Simulation summary

[SnF3(H2O)3]⁺ + F⁻ ⇌ [SnF4(H2O)2] + H2O in water was studied in DLPNO-CCSD(T)/CBS//B3LYP-D4 plus ωB97M-V/SMD solvation with no outer waters (remark: the same calculation in ωB97M-V/SMD missed its lab check; the method's mean absolute error on like measurements is 9.5 log units), where its log10 of the binding constant at 25 °C equals 26.2.
wurtzite AlN co-doped with Li (8.33% of cation sites) and Ti (16.7% of cation sites) (0 GPa, Al36Ti8Li4N48 quasirandom supercell, single configuration) was studied in DFT (r2SCAN), where its longitudinal sound speed along c at open circuit equals 9.46 km/s.
An In atom (bonded to 6 O; 2.81 Å from the defect) at interstitial H (charge +1; as a hydroxyl; nearest metals Zn at 2.4 Å, Zn at 2.4 Å, In at 2.7 Å, In at 2.8 Å and In at 2.8 Å) in amorphous In-Ga-Zn oxide (In:Ga:Zn = 2:1:3) was studied in HSE06 on r²SCAN geometries (remark: such values missed their lab check, which had only other elements; a learned potential made the glass), where its quadrupole coupling C_Q of ¹¹⁵In equals -366 MHz.
LuCuSn (P63mc) (relaxed using the r2SCAN functional) was studied in LAK + Boltzmann transport with a constant relaxation time (remark: the same calculation in r2SCAN missed its lab check on Hall coefficients for a constant mean free path; the mean Hall coefficient's sign depends on the scattering that is assumed; so anisotropic that a polycrystal's value can lie far from the mean), where its ordinary weak-field Hall coefficient at 295 K (negative if electron-like) (field along a) equals 17.5 ×10⁻¹⁰ m³/C, its ordinary weak-field Hall coefficient at 295 K (negative if electron-like) (field along c) equals 27.2 ×10⁻¹⁰ m³/C and its ordinary weak-field Hall coefficient at 295 K (negative if electron-like) (averaged over directions) equals 20.7 ×10⁻¹⁰ m³/C.